{"formula": "uncovered Mo(110) compared with hydroxyl-covered monoclinic ZrO2(-111), bridging OH density 4.5 nm⁻²", "case": "initial uptake of bis(cyclopentadienyl)dihydridomolybdenum with no inhibitor, precursor at 10 Pa", "xc": "transition-state theory on r2SCAN+rVV10 (no better than guessing on published processes)", "remark": "this method missed its lab check on sticking probabilities; first steps on ideal surfaces, not a film's selectivity; this approach missed its lab check on selectivity; uptake on Mo(110) may be too high", "log10 of the uptake rate on Mo(110) over that on ZrO2 (150 °C)": 11.1, "log10 of the uptake rate on Mo(110) over that on ZrO2 (250 °C)": 9.9, "log10 of the uptake rate on Mo(110) over that on ZrO2 (350 °C)": 9.1}